Q: What does r2SCAN+U+rVV10 give for Cr2SnSe5 (Cmc2_1)?
A: The ΔH_f is -0.60 eV atom⁻¹.

Q: What does r2SCAN+rVV10 give for Rb7Li5Cd3Mn2Fe2Se14 (Cm)?
A: The ΔH_f is -1.15 eV atom⁻¹.

Task: estimate the r2SCAN+U result for Li7Mn20O40 (Cm).
Answer: ΔH_f -1.99 eV atom⁻¹

Q: What does r2SCAN+rVV10 give for AlVO4 (P3121)?
A: The ΔH_f is -2.83 eV atom⁻¹.

Q: What does DFT (r2SCAN) give for Mn2SnGe (P-6m2)?
A: The ΔH_f is -0.03 eV atom⁻¹.

Q: What does DFT (r2SCAN) give for Sr3Zn2O5 (C2)?
A: The ΔH_f is -2.42 eV atom⁻¹.

Q: What does DFT (r2SCAN) give for Nb3Pd4C3 (P3)?
A: The ΔH_f is -0.33 eV atom⁻¹.

Task: estimate the DFT (r2SCAN) result for NbMo2GaB4 (Pmmm).
Answer: ΔH_f -0.50 eV atom⁻¹

Task: estimate the DFT (PBEsol) result for TiAs (P63/mmc).
Answer: ΔH_f -0.98 eV atom⁻¹

Q: What does DFT (r2SCAN) give for BaCrS2 (P4/nmm)?
A: The ΔH_f is -1.66 eV atom⁻¹.

Q: What does rev-vdW-DF2 give for La12Cu5AlSi3Se9S19 (P1)?
A: The ΔH_f is -1.63 eV atom⁻¹.

Q: What does DFT (r2SCAN) give for CoZn2In (P2_1)?
A: The ΔH_f is -0.01 eV atom⁻¹.